RhCl(CO)2(a) → Rh(CO)2(a) + Cl(a) on the Rh(100) facet
functional: optB88-vdW//rev-vdW-DF2
remark: this method puts whole depositions too far uphill
energy of reaction with all species adsorbed separately: -0.47 eV